DFT results

We ran r2SCAN+rVV10 on the etch step (*Ge)(*GeH)2GeH + HF(g) + NH3(g) → (*Ge)(*GeH)2GeF + H2(g) + NH3(g) (HF replacing H, with NH3 as the proton's relay) on slab of Ge(110) whose top-layer atoms are each capped with one H (A_cell = 1.36 nm²) (remark: its k-points omit Γ, so the gap may be too wide) and found that its bottom of the slab's unoccupied states relative to vacuum at the end of the step, with any evolved gas removed is -3.05 eV.

We ran HSE06-D3(BJ)//r2SCAN+rVV10 on the etch step (*N)2(*NH)SiCl + HF(g) + HF(g) → (*N)2(*NH)SiF + HCl(g) + HF(g) (HF replacing Cl, with a second HF as the proton's relay) on β-Si3N4(0001) surface with 6.0 Cl atoms and 6.0 NH groups per nm² (A_cell = 1.50 nm²) (remark: one edge is a state of the slab's back) and found that its bottom of the slab's unoccupied states relative to vacuum at the end of the step, with any evolved gas removed is -2.09 eV.

We ran HSE06-D3(BJ)//r2SCAN+rVV10 on the reaction N-GaMe2* + NH2 → N-GaMe(CH2)* + NH3 (hydrogen abstraction by a radical; following N-H* + GaMe3 → N-GaMe2* + CH4; the grafted Ga is bonded to one N and one NH2 of the surface) on GaN(10-10), with one NH2 on each top Ga and one H on each top N (0.99 nm² cell) and found that its position of the reacted slab's lowest empty electronic state relative to E_vac after release of any product gas is -2.28 eV.

We ran r2SCAN+rVV10 on the reaction F* + H* → HF(g) (recombinative desorption) at the two atoms of one dimer (Si-F and Ge-H) on otherwise clean Si(001)-2×1 (2.36 nm² cell) (remark: its k-points omit Γ, so the gap may be too wide) and found that its position of the reacted slab's lowest empty electronic state relative to E_vac after release of any product gas is -4.75 eV.

When the reaction O-H* + SiH3(NiPr2) → O-SiH2(NiPr2)* + H2 (first ligand exchange) on α-cristobalite SiO2(101) with a single-silanol surface concentration of 4.9 × 10¹⁴ cm⁻² (A_cell = 1.63 nm²) is calculated with HSE06-D3(BJ)//r2SCAN+rVV10, the position of the reacted slab's lowest empty electronic state relative to E_vac after release of any product gas is -0.89 eV.

When the etch step (*Si)3Si• + NF3(g) → (*Si)3SiF + NF2(g) (the dangling bond taking F from NF3) on slab of Si(111) whose top-layer atoms are each capped with one H (A_cell = 1.15 nm²) is calculated with r2SCAN+rVV10 (remark: its k-points omit Γ, so the gap may be too wide), the bottom of the slab's unoccupied states relative to vacuum at the end of the step, with any evolved gas removed is -3.83 eV.

When the etch step (*C)3SiH + CH3(g) → (*C)3Si• + CH4(g) (CH3• taking H) on 4H-SiC(0001), with one H on each top Si atom (0.98 nm² cell) is calculated with HSE06-D3(BJ)//r2SCAN+rVV10 (remark: on the hexagonally stacked one of this polytype's two terraces), the bottom of the slab's unoccupied states relative to vacuum at the end of the step, with any evolved gas removed is -3.42 eV.

We ran HSE06-D3(BJ)//r2SCAN+rVV10 on the reaction N-AlMeCl* + NH2 → N-AlCl(CH2)* + NH3 (hydrogen abstraction by a radical; following N-H* + AlMe2Cl → N-AlMeCl* + CH4; the grafted Al is bonded to one N and one NH2 of the surface) on NH2/H-terminated AlN(10-10) (one NH2 per surface Al, one H per surface N) (A_cell = 0.93 nm²) and found that its position of the reacted slab's lowest empty electronic state relative to E_vac after release of any product gas is -2.65 eV.